Crystal & Case & Functional & Remark & ECN of Si & Average bond distance of Si to its bonded neighbors [Å] & ECN of Hf & Average bond distance of Hf to its bonded neighbors [Å] & ECN of Ti & Average bond distance of Ti to its bonded neighbors [Å] \\
\hline
(Si, Ti) co-doped monoclinic HfO$_2$ (P21/c) with 6.25% Si and 6.25% Ti on the cation sites & stress-free, one quasi-random Hf28Si2Ti2O64 cell & r2SCAN+rVV10 & a more distorted form of the stress-free monoclinic phase is lower & 4.9 & 1.783 & 6.5 & 2.110 & 5.8 & 1.993 \\